DFT results

formula, symmetry, system, theory, remark, ionization energy [eV]
Mo1 O8 V2, #8, "isolated sheet, 2L", rVV10, doubtful, 8.59
AlB3N3P, Cm, "(010) surface, 7.0 Å film", GGA-PBEsol, -, 5.07
(100)-oriented Rh2O3(II)-type aluminum oxide surface, -, 3.5 Å thick, r²SCAN, -, 6.41
CdCl2-type CoCl2, R-3m, "sheet, 1 layer", r2SCAN+rVV10, -, 6.87
(11-20)-oriented ordered Mg0.5Cd0.25Zn0.25O surface, #160, 7.8 Å thick, LAK, -, 6.11
(11-20)-oriented silver tantalate surface, #167, 5.5 Å thick, DFT-LDA, -, 5.92
K2PtH4, I4/mmm, "(100) surface, 14.2 Å film", RPBE, -, 4.81
1T-SnSSe, -, "isolated sheet, 3L", optB88-vdW, doubtful, 6.58
(110)-oriented ordered Ga0.5Al0.5N surface, #123, 8.3 Å thick, rSCAN, -, 4.53
(100)-oriented B2 Ga1 N3 surface, #44, 8.2 Å thick, r²SCAN, -, 6.00
(010)-oriented O7 Sc2 Si1 Ti1 surface, #8, 4.3 Å thick, GGA-PBE, -, 5.26
ZrSnS4, Imma, "(110) surface, 10.2 Å film", HSE06@PBE, -, 6.76